We ran r²SCAN on chalcopyrite NaPN2 (I-42d) and found that its elastic modulus c11 is 311 GPa, its elastic modulus c12 is 42.2 GPa, its elastic modulus c13 is 105 GPa, its elastic modulus c33 is 175 GPa, its elastic modulus c44 is 125 GPa and its elastic modulus c66 is 71.7 GPa.
When BaCaO8Tc2 (P-3m1) is calculated with r²SCAN, the effective mass of electrons is 6.00 mₑ.